First-principles data

compound & space group & method & remark & ΔH$_{mix}$ relative to CaZnO$_{2}$ (Pmmn) and CaZnS$_{2}$ (Pmmn) [meV per atom] \\
\hline
Ca2Zn2S3O & Pmm2 & MACE-MPA-0 (machine-learned potential) & doubtful: the cell and its end members may not have kept one structure & 93.42 \\